r2SCAN, harmonic predicts that Ti3AlC4 (Pm-3m) has a lowest optical phonon at Γ (negative if imaginary) by r2SCAN of 241 cm⁻¹, a highest phonon at Γ without the LO shift by r2SCAN of 613 cm⁻¹, a lowest phonon among the waves that double the cell (negative if imaginary) by r2SCAN of 182 cm⁻¹, a most imaginary phonon (negative, or 0 if there is none) by r2SCAN of 0 cm⁻¹, a top of the phonon spectrum by r2SCAN of 729 cm⁻¹ and a mean phonon frequency by r2SCAN of 423 cm⁻¹. r2SCAN, harmonic gives TiGeO4 (Cmmm) a lowest optical phonon at Γ (negative if imaginary) by r2SCAN of 117 cm⁻¹, a highest phonon at Γ without the LO shift by r2SCAN of 826 cm⁻¹, a lowest phonon among the waves that double the cell (negative if imaginary) by r2SCAN of 100 cm⁻¹, a most imaginary phonon (negative, or 0 if there is none) by r2SCAN of 0 cm⁻¹, a top of the phonon spectrum by r2SCAN of 844 cm⁻¹ and a mean phonon frequency by r2SCAN of 417 cm⁻¹. r2SCAN, harmonic predicts that tetragonal Ag4Cd3Al (#123) has a lowest optical phonon at Γ (negative if imaginary) by r2SCAN of 45 cm⁻¹, a highest phonon at Γ without the LO shift by r2SCAN of 232 cm⁻¹, a lowest phonon among the waves that double the cell (negative if imaginary) by r2SCAN of 25 cm⁻¹, a most imaginary phonon (negative, or 0 if there is none) by r2SCAN of 0 cm⁻¹, a top of the phonon spectrum by r2SCAN of 271 cm⁻¹ and a mean phonon frequency by r2SCAN of 108 cm⁻¹. r2SCAN, harmonic predicts that tetragonal CaNi31 (#139) has a lowest optical phonon at Γ (negative if imaginary) by r2SCAN of 115 cm⁻¹, a highest phonon at Γ without the LO shift by r2SCAN of 329 cm⁻¹, a lowest phonon among the waves that double the cell (negative if imaginary) by r2SCAN of 74 cm⁻¹, a most imaginary phonon (negative, or 0 if there is none) by r2SCAN of 0 cm⁻¹, a top of the phonon spectrum by r2SCAN of 329 cm⁻¹ and a mean phonon frequency by r2SCAN of 201 cm⁻¹.